Calculated properties

We ran optB86b-vdW on r2SCAN geometries on Nb diffusion by exchange with a vacancy in IrSi [Pnma, no. 62] (on Ir's site, paired with a vacancy of Ir, axes b < a < c, rich limits set by the pure elements or spontaneous vacancies, ignoring other compounds) (remark: the same calculation in r2SCAN missed its lab check; an upper bound; diffusion in real samples may be far faster) and found that its Ea for diffusion, equilibrium cv, Ir-rich is 4.34 eV and its Ea for diffusion, equilibrium cv, Si-rich is 3.04 eV.

When Ga migration by the vacancy mechanism in WC [P-6m2] (on W's site, paired with a vacancy of W, rich limits set by the pure elements or spontaneous vacancies, ignoring other compounds) is calculated with RPBE on r2SCAN geometries (remark: the same calculation in r2SCAN missed its lab check; diffusion in real samples may be far faster), the Ea for diffusion, equilibrium cv, W-rich is 8.59 eV and the Ea for diffusion, equilibrium cv, C-rich is 8.18 eV.

When In diffusion by exchange with a vacancy in RhSi [Pnma, no. 62] (on Si's site, paired with a vacancy of Si, axes b < a < c, rich limits set by the pure elements or spontaneous vacancies, ignoring other compounds) is calculated with optB86b-vdW on r2SCAN geometries (remark: the same calculation in r2SCAN missed its lab check; diffusion in real samples may be far faster), the Ea for diffusion, equilibrium cv, Rh-rich is 2.41 eV and the Ea for diffusion, equilibrium cv, Si-rich is 3.98 eV.

When Ta diffusion by exchange with a vacancy in VN [P-6m2, no. 187] (on V's site, paired with a vacancy of V, rich limits set by the pure elements or spontaneous vacancies, ignoring other compounds) is calculated with r2SCAN meta-GGA (remark: this method missed its lab check; diffusion in real samples may be far faster), the Ea for diffusion, equilibrium cv, V-rich is 7.16 eV and the Ea for diffusion, equilibrium cv, N-rich is 4.45 eV.

We ran RPBE on r2SCAN geometries on Zn diffusion by exchange with a vacancy in MoP [P-6m2, no. 187] (on P's site, paired with a vacancy of P, rich limits set by the pure elements or spontaneous vacancies, ignoring other compounds) (remark: the same calculation in r2SCAN missed its lab check; diffusion in real samples may be far faster) and found that its Ea for diffusion, equilibrium cv, Mo-rich is 3.37 eV and its Ea for diffusion, equilibrium cv, P-rich is 4.62 eV.

We ran r2SCAN meta-GGA on La diffusion by exchange with a vacancy in OsAl [Pm-3m, no. 221] (on Al's site, paired with a vacancy of Al, rich limits set by the pure elements or spontaneous vacancies, ignoring other compounds) (remark: this method missed its lab check; an upper bound; diffusion in real samples may be far faster) and found that its Ea for diffusion, equilibrium cv, Os-rich is 5.84 eV and its Ea for diffusion, equilibrium cv, Al-rich is 6.72 eV.

When Ag diffusion by exchange with a vacancy in Ti2AlN [P63/mmc, no. 194] (on Al's site, paired with a vacancy of Al) is calculated with optB86b-vdW on r2SCAN geometries (remark: the same calculation in r2SCAN missed its lab check; diffusion in real samples may be far faster), the Q with thermal equilibrium vacancies (relative to bulk Al) is 3.89 eV.

We ran optB86b-vdW on r2SCAN geometries on La diffusion by exchange with a vacancy in HfB2 [P6/mmm, no. 191] (on Hf's site, paired with a vacancy of Hf, rich limits set by the pure elements or spontaneous vacancies, ignoring other compounds) (remark: the same calculation in r2SCAN missed its lab check; may not be converged with the cell's size; diffusion in real samples may be far faster) and found that its Ea for diffusion, equilibrium cv, Hf-rich is 10.99 eV and its Ea for diffusion, equilibrium cv, B-rich is 7.87 eV.

When Zr diffusion by exchange with a vacancy in Nb4N3 [I4/mmm, no. 139] (on Nb's site, paired with a vacancy of Nb, rich limits set by the pure elements or spontaneous vacancies, ignoring other compounds) is calculated with r2SCAN meta-GGA (remark: this method missed its lab check; diffusion in real samples may be far faster), the Ea for diffusion, equilibrium cv, Nb-rich is 5.65 eV and the Ea for diffusion, equilibrium cv, N-rich is 4.02 eV.

When Hf diffusion by exchange with a vacancy in RuAl [Pm-3m, no. 221] (starting from Hf on Ru's site and a vacancy of Ru, whose lowest pair has Hf moved to Al's site, rich limits set by the pure elements or spontaneous vacancies, ignoring other compounds) is calculated with RPBE on r2SCAN geometries (remark: the same calculation in r2SCAN missed its lab check; an upper bound; diffusion in real samples may be far faster), the Ea for diffusion, equilibrium cv, Ru-rich is 3.64 eV and the Ea for diffusion, equilibrium cv, Al-rich is 2.37 eV.

When Ge diffusion by exchange with a vacancy in TaN [P-6m2, no. 187] (on N's site, paired with a vacancy of N, rich limits set by the pure elements or spontaneous vacancies, ignoring other compounds) is calculated with PBEsol on r2SCAN geometries (remark: the same calculation in r2SCAN missed its lab check; may not be converged with the cell's size; diffusion in real samples may be far faster), the Ea for diffusion, equilibrium cv, Ta-rich is 6.16 eV and the Ea for diffusion, equilibrium cv, N-rich is 8.83 eV.

When Sc diffusion by exchange with a vacancy in ZrC [Fm-3m, no. 225] (on Zr's site, paired with a vacancy of Zr, rich limits set by the pure elements or spontaneous vacancies, ignoring other compounds) is calculated with r2SCAN meta-GGA (remark: this method missed its lab check; a lower path may be missing; diffusion in real samples may be far faster), the Ea for diffusion, equilibrium cv, Zr-rich is 11.96 eV and the Ea for diffusion, equilibrium cv, C-rich is 10.81 eV.

We ran r2SCAN meta-GGA on Ti diffusion by exchange with a vacancy in V2N [P-31m, no. 162] (on V's site, paired with a vacancy of V, rich limits set by the pure elements or spontaneous vacancies, ignoring other compounds) (remark: this method missed its lab check; a lower path may be missing; diffusion in real samples may be far faster) and found that its Ea for diffusion, equilibrium cv, V-rich is 5.31 eV and its Ea for diffusion, equilibrium cv, N-rich is 3.67 eV.

We ran RPBE on r2SCAN geometries on V migration by the vacancy mechanism in Mo3Al [Pm-3n] (on Mo's site, paired with a vacancy of Mo, rich limits set by the pure elements or spontaneous vacancies, ignoring other compounds) (remark: the same calculation in r2SCAN missed its lab check; an upper bound; diffusion in real samples may be far faster) and found that its Ea for diffusion, equilibrium cv, Mo-rich is 6.13 eV and its Ea for diffusion, equilibrium cv, Al-rich is 5.82 eV.

We ran optB86b-vdW on r2SCAN geometries on Sc diffusion by exchange with a vacancy in Rh [Fm-3m, no. 225] (on Rh's site, paired with a vacancy of Rh) (remark: the same calculation in r2SCAN missed its lab check on differences between solutes) and found that its activation energy for diffusion including vacancy formation, thermal equilibrium vacancies is 3.71 eV and its Q at fixed vacancy concentration is 1.67 eV.

We ran optB86b-vdW on r2SCAN geometries on Si diffusion by exchange with a vacancy in Al [Fm-3m, no. 225] (on Al's site, paired with a vacancy of Al) (remark: the same calculation in r2SCAN missed its lab check on differences between solutes) and found that its activation energy for diffusion including vacancy formation, thermal equilibrium vacancies is 0.96 eV and its Q at fixed vacancy concentration is 0.44 eV.

When Zr diffusion by exchange with a vacancy in Nb2N [P-31m, no. 162] (on Nb's site, paired with a vacancy of Nb, rich limits set by the pure elements or spontaneous vacancies, ignoring other compounds) is calculated with PBEsol on r2SCAN geometries (remark: the same calculation in r2SCAN missed its lab check; diffusion in real samples may be far faster), the Ea for diffusion, equilibrium cv, Nb-rich is 6.35 eV and the Ea for diffusion, equilibrium cv, N-rich is 4.75 eV.

We ran RPBE on r2SCAN geometries on In migration by the vacancy mechanism in Ta2N [P-31m] (on Ta's site, paired with a vacancy of Ta, rich limits set by the pure elements or spontaneous vacancies, ignoring other compounds) (remark: the same calculation in r2SCAN missed its lab check; diffusion in real samples may be far faster) and found that its Ea for diffusion, equilibrium cv, Ta-rich is 5.58 eV and its Ea for diffusion, equilibrium cv, N-rich is 4.40 eV.

When Hf migration by the vacancy mechanism in Ni2Si [Pnma] (on Ni's site, paired with a vacancy of Ni, axes b < a < c, rich limits set by the pure elements or spontaneous vacancies, ignoring other compounds) is calculated with PBEsol on r2SCAN geometries (remark: the same calculation in r2SCAN missed its lab check; diffusion in real samples may be far faster), the Ea for diffusion, equilibrium cv, Ni-rich is 2.73 eV and the Ea for diffusion, equilibrium cv, Si-rich is 1.80 eV.

When Cd diffusion by exchange with a vacancy in Ir [Fm-3m, no. 225] (on Ir's site, paired with a vacancy of Ir) is calculated with PBEsol on r2SCAN geometries (remark: the same calculation in r2SCAN missed its lab check on differences between solutes), the activation energy for diffusion including vacancy formation, thermal equilibrium vacancies is 4.30 eV and the Q at fixed vacancy concentration is 2.46 eV.

We ran RPBE on r2SCAN geometries on Ca diffusion by exchange with a vacancy in Cu [Fm-3m, no. 225] (on Cu's site, paired with a vacancy of Cu) (remark: the same calculation in r2SCAN missed its lab check on differences between solutes) and found that its activation energy for diffusion including vacancy formation, thermal equilibrium vacancies is 1.10 eV and its Q at fixed vacancy concentration is 0.13 eV.

We ran optB86b-vdW on r2SCAN geometries on Pt diffusion by exchange with a vacancy in HfC [Fm-3m, no. 225] (on Hf's site, paired with a vacancy of Hf, rich limits set by the pure elements or spontaneous vacancies, ignoring other compounds) (remark: the same calculation in r2SCAN missed its lab check; an upper bound; diffusion in real samples may be far faster) and found that its Ea for diffusion, equilibrium cv, Hf-rich is 11.94 eV and its Ea for diffusion, equilibrium cv, C-rich is 10.53 eV.

When Rh migration by the vacancy mechanism in AuAl2 [Fm-3m] (on Al's site, paired with a vacancy of Al, rich limits set by the pure elements or spontaneous vacancies, ignoring other compounds) is calculated with r2SCAN meta-GGA (remark: this method missed its lab check; diffusion in real samples may be far faster), the Ea for diffusion, equilibrium cv, Au-rich is 1.98 eV and the Ea for diffusion, equilibrium cv, Al-rich is 2.71 eV.

We ran optB86b-vdW on r2SCAN geometries on La diffusion by exchange with a vacancy in ZrB2 [P6/mmm, no. 191] (on Zr's site, paired with a vacancy of Zr, rich limits set by the pure elements or spontaneous vacancies, ignoring other compounds) (remark: the same calculation in r2SCAN missed its lab check; may not be converged with the cell's size; diffusion in real samples may be far faster) and found that its Ea for diffusion, equilibrium cv, Zr-rich is 11.15 eV and its Ea for diffusion, equilibrium cv, B-rich is 7.99 eV.

When Hf diffusion by exchange with a vacancy in CoSi2 [Fm-3m, no. 225] (starting from Hf on Co's site and a vacancy of Co, whose lowest pair has Hf moved to Si's site, rich limits set by the pure elements or spontaneous vacancies, ignoring other compounds) is calculated with optB86b-vdW on r2SCAN geometries (remark: the same calculation in r2SCAN missed its lab check; a structure wasn't relaxed in its final electronic state; an upper bound; diffusion in real samples may be far faster), the Ea for diffusion, equilibrium cv, Co-rich is 3.69 eV and the Ea for diffusion, equilibrium cv, Si-rich is 2.35 eV.

When Ge diffusion by exchange with a vacancy in RuSi [Pm-3m, no. 221] (on Si's site, paired with a vacancy of Si, rich limits set by the pure elements or spontaneous vacancies, ignoring other compounds) is calculated with r2SCAN meta-GGA (remark: this method missed its lab check; diffusion in real samples may be far faster), the Ea for diffusion, equilibrium cv, Ru-rich is 1.83 eV and the Ea for diffusion, equilibrium cv, Si-rich is 2.10 eV.

We ran PBEsol on r2SCAN geometries on La diffusion by exchange with a vacancy in Ru2Al3 [I4/mmm, no. 139] (on Ru's site, paired with a vacancy of Ru, rich limits set by the pure elements or spontaneous vacancies, ignoring other compounds) (remark: the same calculation in r2SCAN missed its lab check; diffusion in real samples may be far faster) and found that its Ea for diffusion, equilibrium cv, Ru-rich is 4.80 eV and its Ea for diffusion, equilibrium cv, Al-rich is 3.12 eV.

When Hf diffusion by exchange with a vacancy in ZrN [Fm-3m, no. 225] (on Zr's site, paired with a vacancy of Zr, rich limits set by the pure elements or spontaneous vacancies, ignoring other compounds) is calculated with RPBE on r2SCAN geometries (remark: the same calculation in r2SCAN missed its lab check; diffusion in real samples may be far faster), the Ea for diffusion, equilibrium cv, Zr-rich is 6.16 eV and the Ea for diffusion, equilibrium cv, N-rich is 4.19 eV.

When Pt diffusion by exchange with a vacancy in TiB2 [P6/mmm, no. 191] (on Ti's site, paired with a vacancy of Ti, rich limits set by the pure elements or spontaneous vacancies, ignoring other compounds) is calculated with r2SCAN meta-GGA (remark: this method missed its lab check; may not be converged with the cell's size; diffusion in real samples may be far faster), the Ea for diffusion, equilibrium cv, Ti-rich is 9.78 eV and the Ea for diffusion, equilibrium cv, B-rich is 6.41 eV.

When La diffusion by exchange with a vacancy in Ti2N [P42/mnm, no. 136] (on Ti's site, paired with a vacancy of Ti, rich limits set by the pure elements or spontaneous vacancies, ignoring other compounds) is calculated with PBEsol on r2SCAN geometries (remark: the same calculation in r2SCAN missed its lab check; diffusion in real samples may be far faster), the Ea for diffusion, equilibrium cv, Ti-rich is 5.72 eV and the Ea for diffusion, equilibrium cv, N-rich is 3.51 eV.

We ran RPBE on r2SCAN geometries on Rh migration by the vacancy mechanism in Ru [P63/mmc] (on Ru's site, paired with a vacancy of Ru) (remark: the same calculation in r2SCAN missed its lab check on differences between solutes) and found that its activation energy for diffusion including vacancy formation, thermal equilibrium vacancies is 4.69 eV and its Q at fixed vacancy concentration is 2.04 eV.

We ran optB86b-vdW on r2SCAN geometries on Mo diffusion by exchange with a vacancy in ScAl [Pm-3m, no. 221] (starting from Mo on Sc's site and a vacancy of Sc, whose lowest pair has Mo moved to Al's site, rich limits set by the pure elements or spontaneous vacancies, ignoring other compounds) (remark: the same calculation in r2SCAN missed its lab check; the whole cell distorts, so it may depend on the cell's size; diffusion in real samples may be far faster) and found that its Ea for diffusion, equilibrium cv, Sc-rich is 2.46 eV and its Ea for diffusion, equilibrium cv, Al-rich is 1.51 eV.